Computed values

We ran r2SCAN with HSE06 band edges on Y2In on AlN(000-1) (remark: this method failed its lab check) and found that its Schottky barrier Φ_n is 2.77 eV and its Schottky barrier Φ_p is 2.84 eV.
When a Zr3Au/Si (110) Schottky contact is calculated with r2SCAN with HSE06 band edges (remark: this method failed its lab check), the Schottky barrier Φ_n is 0.31 eV and the Schottky barrier Φ_p is 0.81 eV.